[transition-state theory on r²SCAN+rVV10] hydrogen-covered AlN(000-1), reaction NH2(g) + H* → NH3(g) (abstraction by a radical) at a surface N atom, 3/4 of top-layer atoms capped by H, 1.00 nm² supercell (remark: this method missed its lab check on barriers; the barrier may be largely the molecule's release from another site): log10 of the barrier-crossing rate in s⁻¹ per vacant site from the gas phase at 1100 °C and 1 Torr = 3.9, log10 of the barrier-crossing rate in s⁻¹ per vacant site from the gas phase at 1350 °C and 1 Torr = 4.0, log10 of the barrier-crossing rate in s⁻¹ per vacant site from the gas phase at 1600 °C and 1 Torr = 4.1, base-10 logarithm of the forward reaction rate constant (s⁻¹) from the adsorbed complex at 1100 °C = 12.4
[transition-state theory on RPBE//r²SCAN+rVV10] otherwise H-passivated C(110) diamond surface, reaction C2H4(g) → C2H4* (addition to dangling bonds; one C atom bonds to the bare site) at a bare C atom, C-H at a neighbouring site, 1.07 nm² periodic surface cell (remark: r2SCAN+rVV10 missed its lab check on barriers): log10 r (r in s⁻¹ per free site), from the gas phase at 1 Torr and 700 °C = -3.9, log10 r (r in s⁻¹ per free site), from the gas phase at 1 Torr and 900 °C = -2.8, log10 r (r in s⁻¹ per free site), from the gas phase at 1 Torr and 1100 °C = -2.1
[transition-state theory on RPBE//r²SCAN+rVV10] otherwise adsorbate-free InN(10-10) surface, reaction Ga(CH3)3(g) + NH2* → NH(Ga(CH3)2)* + CH4(g) (exchange with a surface group; the two bonds swap partners) at a surface In atom, N-H at a neighbouring site, 1.61 nm² periodic surface cell (remark: not checked against measurements; a barrierless path may exist; a higher saddle may lie on the way; a lower path may exist; the surface rearranged as it relaxed): log10 r (r in s⁻¹ per free site), from the gas phase at 1 Torr and 400 °C = -9.4, log10 r (r in s⁻¹ per free site), from the gas phase at 1 Torr and 550 °C = -7.6, log10 r (r in s⁻¹ per free site), from the gas phase at 1 Torr and 700 °C = -6.3, log10 of the surface reaction rate constant in s⁻¹, starting from the adsorbed state, at 400 °C = 1.3, log10 of the surface reaction rate constant in s⁻¹, starting from the adsorbed state, at 550 °C = 3.6, log10 of the surface reaction rate constant in s⁻¹, starting from the adsorbed state, at 700 °C = 5.2
[transition-state theory on HSE06-D3(BJ)//r²SCAN+rVV10 with a ωB97M-V cluster correction] Si0.5Ge0.5(100)-(2×1):Cl (one Cl per dimer atom), etch step H(g) → H (on the site's neighbour Si), with none of the surface's bonds parted (the first reaction of H• near the Si-Si back bond of (*Si)2SiCl2; once the site has reacted with 1 Cl2), near the site: one Si that starts bonded to Si at 2.33, Si at 2.35, Si at 2.35 and Ge at 2.41 Å, 1.22 nm² cell (remark: r2SCAN+rVV10 missed its lab check on barriers; another bond may react more easily; includes the strain of a crowded layer; one random arrangement of the alloy; semilocal DFT tends to lower or remove radicals' barriers; the saddle may be that of another motion): log₁₀ of the barrier-crossing rate (s⁻¹ per free site) from the gas phase at 25 °C and 1 Torr = 2.2, log₁₀ of the barrier-crossing rate (s⁻¹ per free site) from the gas phase at 250 °C and 1 Torr = 3.5, log₁₀ of the barrier-crossing rate (s⁻¹ per free site) from the gas phase at 600 °C and 1 Torr = 4.2
[transition-state theory on HSE06-D3(BJ)//r²SCAN+rVV10] α-cristobalite SiO2(101) with 4.9 NH2 per nm², etch step (*O)SiF3 + HF(g) → *OH + SiF4(g) (HF breaking the last Si-O back bond; once the site has reacted with 2 HF), 1.63 nm² cell (remark: r2SCAN+rVV10 missed its lab check on barriers; the surface is metastable, as it has a lower form): log₁₀ of the barrier-crossing rate (s⁻¹ per free site) from the gas phase at 250 °C and 1 Torr = -3.3, log₁₀ of the barrier-crossing rate (s⁻¹ per free site) from the gas phase at 600 °C and 1 Torr = -1.2, log10 k (k in s⁻¹, reaction from the adsorbed state, 25 °C) = -8.6, log10 k (k in s⁻¹, reaction from the adsorbed state, 250 °C) = 0.4, log10 k (k in s⁻¹, reaction from the adsorbed state, 600 °C) = 5.3
[transition-state theory on rev-vdW-DF2//r²SCAN+rVV10] dimerized Ge(100)-(2×1) with one terminal Ge-H bond per dimer atom, etch step (*Ge)2(*GeH)GeH + N2O(g) → (*Ge)2GeH-O-*GeH + N2(g) (N2O inserting O into the Ge-Ge dimer bond), in-plane cell area of 1.28 nm² (remark: r2SCAN+rVV10 missed its lab check on barriers; a lower path may exist): log₁₀ of the barrier-crossing rate (s⁻¹ per free site) from the gas phase at 25 °C and 1 Torr = -18.7, log₁₀ of the barrier-crossing rate (s⁻¹ per free site) from the gas phase at 250 °C and 1 Torr = -9.5, log₁₀ of the barrier-crossing rate (s⁻¹ per free site) from the gas phase at 600 °C and 1 Torr = -4.4, log10 k (k in s⁻¹, reaction from the adsorbed state, 25 °C) = -11.4
[transition-state theory on RPBE//r²SCAN+rVV10] bare α-Al2O3(0001), etch step PF3(g) → F (on 1 Al) + PF2 (on 1 Al and 1 O), with the surface's Al-O parted (PF3 breaking its P-F bond), 1.37 nm² cell (remark: not checked against measurements): log₁₀ of the barrier-crossing rate (s⁻¹ per free site) from the gas phase at 250 °C and 1 Torr = -3.2, log₁₀ of the barrier-crossing rate (s⁻¹ per free site) from the gas phase at 600 °C and 1 Torr = -1.5
[transition-state theory on rev-vdW-DF2//r²SCAN+rVV10] slab of Si(110) whose top-layer atoms are each capped with one H, etch step (*Si)(*SiH)2SiH + NF2(g) → (*Si)(*SiH)2Si• + NHF2(g) (NF2• taking H), in-plane cell area of 1.25 nm² (remark: r2SCAN+rVV10 missed its lab check on barriers; semilocal DFT tends to lower or remove radicals' barriers): log₁₀ of the barrier-crossing rate (s⁻¹ per free site) from the gas phase at 25 °C and 1 Torr = 0.1, log₁₀ of the barrier-crossing rate (s⁻¹ per free site) from the gas phase at 250 °C and 1 Torr = 1.2, log₁₀ of the barrier-crossing rate (s⁻¹ per free site) from the gas phase at 600 °C and 1 Torr = 2.0, log10 k (k in s⁻¹, reaction from the adsorbed state, 25 °C) = 8.4
[transition-state theory on rev-vdW-DF2//r²SCAN+rVV10] bare rutile SnO2(110), etch step PF3(g) → F (on 1 Sn) + PF2 (on 1 O and 1 Sn) (PF3 breaking its P-F bond), 1.29 nm² cell (remark: not checked against measurements; sensitive to the slab's thickness): log₁₀ of the barrier-crossing rate (s⁻¹ per free site) from the gas phase at 250 °C and 1 Torr = 3.7, log₁₀ of the barrier-crossing rate (s⁻¹ per free site) from the gas phase at 600 °C and 1 Torr = 2.8, log10 k (k in s⁻¹, reaction from the adsorbed state, 25 °C) = 7.1, log10 k (k in s⁻¹, reaction from the adsorbed state, 250 °C) = 9.3, log10 k (k in s⁻¹, reaction from the adsorbed state, 600 °C) = 10.5
[transition-state theory on ωB97M-V//r²SCAN+rVV10 with a CCSD(T) cluster correction] 4H-SiC(0001) with single-bilayer steps and hydrogen passivation everywhere but the reaction site, reaction H(g) + CH3* → CH4(g) (abstraction by a radical) at a surface C atom at a step's edge, C-H at a neighbouring site, 2.62 nm² periodic surface cell (remark: r2SCAN+rVV10 missed its lab check on barriers): log10 r (r in s⁻¹ per free site), from the gas phase at 1 Torr and 1100 °C = 1.2, log10 r (r in s⁻¹ per free site), from the gas phase at 1 Torr and 1350 °C = 1.8, log10 r (r in s⁻¹ per free site), from the gas phase at 1 Torr and 1600 °C = 2.3
[transition-state theory on HSE06-D3(BJ)//r²SCAN+rVV10] amorphous InGaZnO4 with 6.9 × 10¹⁴ OH groups/cm², reaction O-H* + Si2H6 → O-SiH3* + SiH4 (first ligand exchange), simulation cell of area 1.16 nm² (remark: r2SCAN+rVV10 missed its lab check on barriers; one patch of a glass that a learned potential made): log10 of the barrier-crossing rate in s⁻¹ per vacant site from the gas phase at 100 °C and 1 Torr = -4.4, log10 of the barrier-crossing rate in s⁻¹ per vacant site from the gas phase at 200 °C and 1 Torr = -3.2, log10 of the barrier-crossing rate in s⁻¹ per vacant site from the gas phase at 300 °C and 1 Torr = -2.4, log10 of the barrier-crossing rate in s⁻¹ per vacant site from the gas phase at 400 °C and 1 Torr = -1.9, base-10 logarithm of the forward reaction rate constant (s⁻¹) from the adsorbed complex at 100 °C = -1.2, base-10 logarithm of the forward reaction rate constant (s⁻¹) from the adsorbed complex at 200 °C = 1.6
[transition-state theory on HSE06-D3(BJ)//r²SCAN+rVV10] a-Si3N4 (NH2 areal density = 4.3 nm⁻², NH areal density = 4.3 nm⁻²), etch step (*N)2SiF2 + HF(g) → (*N)SiF3 + *NH (HF breaking the Si-N back bond; once the site has reacted with 1 HF), site: Si, initial bonds: F 1.59 Å, F 1.60 Å, N 1.72 Å, N 1.73 Å, bond broken: 1.72 Å, cell area: 1.16 nm² (remark: r2SCAN+rVV10 missed its lab check on barriers; its edge-sharing tetrahedra may be unusually reactive; one patch of a glass that a learned potential made; one site of one small amorphous model; the surface is metastable, as it has a lower form): log₁₀ of the barrier-crossing rate (s⁻¹ per free site) from the gas phase at 250 °C and 1 Torr = -4.0, log₁₀ of the barrier-crossing rate (s⁻¹ per free site) from the gas phase at 600 °C and 1 Torr = -1.4, log10 k (k in s⁻¹, reaction from the adsorbed state, 25 °C) = -11.0, log10 k (k in s⁻¹, reaction from the adsorbed state, 250 °C) = -0.9, log10 k (k in s⁻¹, reaction from the adsorbed state, 600 °C) = 4.5
[transition-state theory on r²SCAN+rVV10] β-ZrF4(100) with one ZrF4 adunit, ligand transfer F* + SiCl4 → Cl* + SiFCl3, which hands Cl to the added Zr atom (originally bonded to 6 F; already with 2 Cl in place of as many F), cell area 1.54 nm² (remark: this method missed its lab check on barriers; the products lie above the transition state): log10 r (r in s⁻¹ per free site) from the gas phase at 1 Torr, 150 °C = -2.8, log10 r (r in s⁻¹ per free site) from the gas phase at 1 Torr, 250 °C = -2.3, log10 r (r in s⁻¹ per free site) from the gas phase at 1 Torr, 350 °C = -1.8, log10 of the surface reaction rate constant in s⁻¹ at 150 °C, from the adsorbed state = 2.2, log10 of the surface reaction rate constant in s⁻¹ at 250 °C, from the adsorbed state = 3.9, log10 of the surface reaction rate constant in s⁻¹ at 350 °C, from the adsorbed state = 5.1
[transition-state theory on HSE06-D3(BJ)//r²SCAN+rVV10] fluorinated wurtzite ZnO (10-10) surface with an F coverage of 11.9 nm⁻², ligand transfer F* + CF3COOH → CF3COO* + HF, which hands CF3COO to a top Zn atom (originally bonded to 4 F and 1 O), cell area 1.34 nm² (remark: r2SCAN+rVV10 missed its lab check on barriers; a lower path may exist; the barrier may be largely the molecule's release from another site; the products lie above the transition state; the saddle may be that of another motion; the surface is metastable, as it has a lower form): log10 r (r in s⁻¹ per free site) from the gas phase at 1 Torr, 150 °C = 2.3, log10 r (r in s⁻¹ per free site) from the gas phase at 1 Torr, 250 °C = 1.8, log10 r (r in s⁻¹ per free site) from the gas phase at 1 Torr, 350 °C = 1.4, log10 of the surface reaction rate constant in s⁻¹ at 150 °C, from the adsorbed state = 5.4, log10 of the surface reaction rate constant in s⁻¹ at 250 °C, from the adsorbed state = 6.8, log10 of the surface reaction rate constant in s⁻¹ at 350 °C, from the adsorbed state = 7.7
[transition-state theory on RPBE//r²SCAN+rVV10] bare (-111) surface of monoclinic ZrO2, ligand transfer O* + COCl2 → O-COCl* + Cl*, which hands Cl to a top Zr atom (originally bonded to 6 O), cell area 1.33 nm² (remark: not checked against measurements; a lower path may exist): log10 r (r in s⁻¹ per free site) from the gas phase at 1 Torr, 350 °C = -3.3
[transition-state theory on rev-vdW-DF2//r²SCAN+rVV10] MgO(111) hydroxylated to 13.1 bridging OH per nm², reaction O-H* + TiCl4 → O-TiCl3* + HCl (first ligand exchange), surface supercell of 0.91 nm² (remark: r2SCAN+rVV10 missed its lab check on barriers; a lower path may exist; the path was followed in a higher electronic state; the saddle may be that of another motion): log10 r (r in s⁻¹ per free site), from the gas phase at 1 Torr and 200 °C = 4.0, log10 r (r in s⁻¹ per free site), from the gas phase at 1 Torr and 300 °C = 3.6, log10 r (r in s⁻¹ per free site), from the gas phase at 1 Torr and 400 °C = 3.3, log10 of the rate coefficient in s⁻¹ for the barrier crossing out of an intermediate at 100 °C = 8.2, log10 of the rate coefficient in s⁻¹ for the barrier crossing out of an intermediate at 200 °C = 9.0, log10 of the rate coefficient in s⁻¹ for the barrier crossing out of an intermediate at 300 °C = 9.6
[transition-state theory on r²SCAN+rVV10] clean GaP(110) surface, reaction GeH4(g) → GeH3* + H* (dissociative adsorption; GeH3 goes to the Ga atom and H to the P atom) at two bonded surface atoms (bare Ga and bare P), simulation cell of area 1.25 nm² (remark: this method missed its lab check on barriers): log10 of the barrier-crossing rate in s⁻¹ per vacant site from the gas phase at 400 °C and 1 Torr = -2.6, log10 of the barrier-crossing rate in s⁻¹ per vacant site from the gas phase at 550 °C and 1 Torr = -1.4, log10 of the barrier-crossing rate in s⁻¹ per vacant site from the gas phase at 700 °C and 1 Torr = -0.5, base-10 logarithm of the forward reaction rate constant (s⁻¹) from the adsorbed complex at 400 °C = 4.1, base-10 logarithm of the forward reaction rate constant (s⁻¹) from the adsorbed complex at 550 °C = 5.7, base-10 logarithm of the forward reaction rate constant (s⁻¹) from the adsorbed complex at 700 °C = 6.8
[transition-state theory on rev-vdW-DF2//r²SCAN+rVV10] clean GaAs(110) surface, reaction Zn(CH3)2(g) → ZnCH3* + CH3* (dissociative adsorption; ZnCH3 goes to the As atom and CH3 to the Ga atom) at two top atoms that face each other across a trough (bare Ga and bare As), surface supercell of 1.35 nm² (remark: r2SCAN+rVV10 missed its lab check on barriers): log10 r (r in s⁻¹ per free site), from the gas phase at 1 Torr and 400 °C = 4.0, log10 r (r in s⁻¹ per free site), from the gas phase at 1 Torr and 550 °C = 3.7, log10 r (r in s⁻¹ per free site), from the gas phase at 1 Torr and 700 °C = 3.5, log10 of the surface reaction rate constant in s⁻¹, starting from the adsorbed state, at 400 °C = 11.9, log10 of the surface reaction rate constant in s⁻¹, starting from the adsorbed state, at 550 °C = 12.0, log10 of the surface reaction rate constant in s⁻¹, starting from the adsorbed state, at 700 °C = 12.1
[transition-state theory on HSE06-D3(BJ)//r²SCAN+rVV10] chlorinated monoclinic HfO2(-111), with 9.2 Cl per nm², ligand transfer Cl* + Ga(CH3)3 → CH3* + GaCl(CH3)2, which hands CH3 to a top Hf atom (originally bonded to 4 O and 3 Cl), 1.31 nm² cell (remark: r2SCAN+rVV10 missed its lab check on barriers; a lower path may exist; includes the strain of a crowded layer; the saddle may be that of another motion): log10 r (r in s⁻¹ per free site) from the gas phase at 1 Torr, 150 °C = -13.3, log10 r (r in s⁻¹ per free site) from the gas phase at 1 Torr, 250 °C = -11.1, log10 r (r in s⁻¹ per free site) from the gas phase at 1 Torr, 350 °C = -9.5, log10 of the surface reaction rate constant in s⁻¹ at 150 °C, from the adsorbed state = -7.8, log10 of the surface reaction rate constant in s⁻¹ at 250 °C, from the adsorbed state = -4.4, log10 of the surface reaction rate constant in s⁻¹ at 350 °C, from the adsorbed state = -2.0
[transition-state theory on RPBE//r²SCAN+rVV10] clean InAs(110), etch step HF(g) → F (on 1 In) + H (on 1 As) (HF splitting its H-F bond, starting over In and As), in-plane cell area of 1.57 nm² (remark: not checked against measurements): log₁₀ of the barrier-crossing rate (s⁻¹ per free site) from the gas phase at 25 °C and 1 Torr = 1.0, log₁₀ of the barrier-crossing rate (s⁻¹ per free site) from the gas phase at 250 °C and 1 Torr = 1.8, log₁₀ of the barrier-crossing rate (s⁻¹ per free site) from the gas phase at 600 °C and 1 Torr = 2.4, log10 k (k in s⁻¹, reaction from the adsorbed state, 25 °C) = 6.9, log10 k (k in s⁻¹, reaction from the adsorbed state, 250 °C) = 9.3
[transition-state theory on rev-vdW-DF2//r²SCAN+rVV10] clean anatase TiO2(101), reaction Si2Cl6 → SiCl3* + SiCl3* (dissociative adsorption; SiCl3 = trichlorosilyl), simulation cell of area 1.16 nm² (remark: r2SCAN+rVV10 missed its lab check on barriers): log10 of the barrier-crossing rate in s⁻¹ per vacant site from the gas phase at 100 °C and 1 Torr = -7.8, log10 of the barrier-crossing rate in s⁻¹ per vacant site from the gas phase at 200 °C and 1 Torr = -6.3, log10 of the barrier-crossing rate in s⁻¹ per vacant site from the gas phase at 300 °C and 1 Torr = -5.3, log10 of the barrier-crossing rate in s⁻¹ per vacant site from the gas phase at 400 °C and 1 Torr = -4.6, base-10 logarithm of the forward reaction rate constant (s⁻¹) from the adsorbed complex at 100 °C = -2.7, base-10 logarithm of the forward reaction rate constant (s⁻¹) from the adsorbed complex at 200 °C = 0.6
[transition-state theory on rev-vdW-DF2//r²SCAN+rVV10] otherwise clean AlAs(110), reaction H2(g) + CH3* → H* + CH4(g) (exchange with a surface group; the molecule's H atom bonds to the surface group's C atom, and the rest of the molecule stays on the surface) at a surface Al atom, a neighbouring As bears H, 1.36 nm² cell (remark: not checked against measurements): log10 r (r in s⁻¹ per free site), from the gas phase at 1 Torr and 400 °C = -4.8, log10 r (r in s⁻¹ per free site), from the gas phase at 1 Torr and 550 °C = -3.3, log10 r (r in s⁻¹ per free site), from the gas phase at 1 Torr and 700 °C = -2.3
[transition-state theory on RPBE//r²SCAN+rVV10] hydroxylated In2O3 (bixbyite) (111), 3.4 bridging OH/nm^2, reaction O-InMe2* + O3 → O-InMe(CH2-OOOH)* (oxidant's insertion; following O-H* + InMe3 → O-InMe2* + CH4; the grafted In is bonded to one O and one OH of the surface), surface supercell of 1.78 nm² (remark: not checked against measurements; a higher saddle may lie on the way; a lower path may exist; one determinant describes ozone poorly): log10 r (r in s⁻¹ per free site), from the gas phase at 1 Torr and 100 °C = -8.4, log10 r (r in s⁻¹ per free site), from the gas phase at 1 Torr and 200 °C = -6.3, log10 r (r in s⁻¹ per free site), from the gas phase at 1 Torr and 300 °C = -4.9, log10 r (r in s⁻¹ per free site), from the gas phase at 1 Torr and 400 °C = -3.9
[transition-state theory on HSE06-D3(BJ)//r²SCAN+rVV10] amorphous Si2N2O terminated with 1.7 NH2, 3.4 OH and 3.4 NH groups per nm², etch step (*N)(*O)2Si(OH) + H2O(g) → (*N)(*O)Si(OH)2 + *OH (H2O breaking the Si-O back bond, with a neighbouring group of the surface as the proton's relay), initial d(Si-O) = 1.62, 1.63, 1.63 Å and d(Si-N) = 1.71 Å at the reacting Si, 1.63 Å bond broken, cell area 1.18 nm² (remark: r2SCAN+rVV10 missed its lab check on barriers; a lower path may exist; its edge-sharing tetrahedra may be unusually reactive; one patch of a glass that a learned potential made; one site of one small amorphous model; the surface is metastable, as it has a lower form): log₁₀ of the barrier-crossing rate (s⁻¹ per free site) from the gas phase at 250 °C and 1 Torr = -16.9, log₁₀ of the barrier-crossing rate (s⁻¹ per free site) from the gas phase at 600 °C and 1 Torr = -9.4, log10 k (k in s⁻¹, reaction from the adsorbed state, 25 °C) = -34.1, log10 k (k in s⁻¹, reaction from the adsorbed state, 250 °C) = -13.9, log10 k (k in s⁻¹, reaction from the adsorbed state, 600 °C) = -3.2
[transition-state theory on ωB97M-V//r²SCAN+rVV10] clean GaAs(110), reaction PH3(g) → PH2* + H* (dissociative adsorption; PH2 goes to the Ga atom and H to the Bi atom) at two bonded surface atoms (bare Ga and bare Bi), 1.35 nm² cell (remark: r2SCAN+rVV10 missed its lab check on barriers; a higher saddle may lie on the way): log10 r (r in s⁻¹ per free site), from the gas phase at 1 Torr and 400 °C = -5.5, log10 r (r in s⁻¹ per free site), from the gas phase at 1 Torr and 550 °C = -3.9, log10 r (r in s⁻¹ per free site), from the gas phase at 1 Torr and 700 °C = -2.8, log10 of the surface reaction rate constant in s⁻¹, starting from the adsorbed state, at 400 °C = -0.2, log10 of the surface reaction rate constant in s⁻¹, starting from the adsorbed state, at 550 °C = 2.2, log10 of the surface reaction rate constant in s⁻¹, starting from the adsorbed state, at 700 °C = 3.9
[transition-state theory on RPBE//r²SCAN+rVV10] Ta-terminated θ-TaN(0001) surface, free of adsorbates, etch step CH3F(g) → CH3 (on 3 Ta) + F (on 3 Ta) (CH3F breaking its C-F bond), cell area 0.89 nm² (remark: not checked against measurements; a structure isn't fully relaxed; its electronic state is in doubt; the surface is metastable, as it has a lower form): log10 r (r in s⁻¹ per free site) from the gas phase at 1 Torr, 25 °C = -9.7, log10 r (r in s⁻¹ per free site) from the gas phase at 1 Torr, 250 °C = -4.0, log10 r (r in s⁻¹ per free site) from the gas phase at 1 Torr, 600 °C = -0.7